[r2SCAN meta-GGA] Ti₂Ge (space group #139): product of resistivity and electron mean free path along the least favourable axis = 25.2 ×10⁻¹⁶ Ω m²
[r2SCAN meta-GGA] ordered Sc₂In₀.₅Ga₀.₅C (space group #187): centre of gravity of the occupied Ga 4s states with respect to the Fermi energy = -5.34 eV, 4p-projected electron count per Ga site in the occupied bands = 2.3, centre of gravity of the occupied Ga 4p states with respect to the Fermi energy = -1.45 eV, 2p-projected electron count per C site in the occupied bands = 3.5, centre of gravity of the occupied C 2p states with respect to the Fermi energy = -1.88 eV
[r2SCAN meta-GGA] VMoRu₂ (space group #123): shear modulus G = 107 GPa, E-modulus = 285 GPa, Poisson coefficient = 0.33, ρ = 10.3 g/cc, bulk modulus = 280 GPa, universal elastic anisotropy index = 0.22
[r2SCAN shifted to the HSE06 gap] Li₂(SH)(SeH) (space group #26): refractive index in the long-wavelength limit = 1.80, optical permittivity ε_opt = 3.24, refractive index at a wavelength of 589 nm = 1.84, birefringence Δn at long wavelengths = 0.072, Δn(589 nm) = 0.073, Abbe number V_d = 29